First-principles data

AgBiCdSe3 [P3m1] | r2SCAN+rVV10 | lowest optical vibration at Γ 26 cm⁻¹ | top vibration frequency 177 cm⁻¹
Sr2PdTl [Fm-3m] | r2SCAN | volume 29 Å³/atom
ThP [Fm-3m] | r2SCAN+rVV10 | density 8.72 g/cm³ | energy above competing phases -301 meV/atom | cohesive energy 6.69 eV/atom | states at Fermi level 0.59 per eV per atom [lab value: density = 8.81 g/cm³ (NaCl type, 298 K, P-deficient), cohesive energy = 1270 kJ/mol, or 6.581 eV per atom (heats of formation)]
NpIr<sub>2</sub> [Fd-3m] | r2SCAN | density 19.04 g/cm³ | energy above competing phases -106 meV/atom | cohesive energy 6.92 eV/atom | states at Fermi level 1.17 per eV per atom
CeGeO4 [I41/a] | HSE06 | computed least direct gap 3.33 eV
Ag2Te [Cmcm] | HSE06 | magnetic moment 0.0 μB/atom
ordered Ba<sub>0.5</sub>Sr<sub>1.5</sub>As [P-3m1] | r2SCAN | width of the clear window above the lowest plasmon 0.24 eV | width of the hyperbolic range of photon energy 0.47 eV | chroma C* 3 | lightness L* 59 | redness a* -1 | yellowness b* 2
yttrium palladium borocarbide [I4/mmm] | r2SCAN | density 7.33 g/cm³ | energy above competing phases 64 meV/atom | cohesive energy 5.94 eV/atom | states at Fermi level 0.47 per eV per atom
CaCuCl [P-3m1] | a learned potential, on a structure that the potential relaxed and DFT didn't | volume by a learned potential, on a structure that it relaxed and DFT didn't 23.95 Å³ per atom | formation energy by a learned potential, on a structure that it relaxed and DFT didn't -1.282 eV per atom | energy above rivals by a learned potential, on a structure that it relaxed and DFT didn't 150 meV per atom
Zr3NbC2N2 [R-3m] | r2SCAN | magnetic moment 0.0 μB/atom
AuReO<sub>4</sub> [C2/c] | r2SCAN | density-of-states mass of the electrons 2.43 mₑ | electron mass in the lightest direction 0.91 mₑ | electron mass in the heaviest direction 6.93 mₑ | electrons' distance to the next band at their edge 0.59 eV | density-of-states mass of the holes 6.70 mₑ | hole mass in the lightest direction 1.39 mₑ
barium monoxide [P4/nmm] | HSE06 | computed least direct gap 4.90 eV [lab value: BaO (NaCl type, Fm-3m): smallest direct gap = 3.98 eV (single crystal, 2 K, direct gap at X point)]
NaHf<sub>3</sub>P<sub>4</sub> [R-3m] | PBEsol | resistivity at 300 K of a square wire 8 nm wide 70.3 μΩ cm
PdZr<sub>2</sub>S<sub>4</sub> [Cm] | vdW-DF3-opt2 | formation energy -1.4 eV/atom
PdAg<sub>2</sub>H<sub>2</sub> [P-3m1] | anisotropic Eliashberg theory in PBEsol | superconducting temperature by anisotropic Eliashberg theory 2.1 K
cupric sulfide [F-43m] | PBEsol | logarithmic mean energy of the phonons that couple 13.1 meV | London penetration depth without defects 41 nm | coherence length without defects 309 nm | spread of the superconducting gap over the Fermi surface 33 % | product of λ and the phonons' mean square energy 255 meV²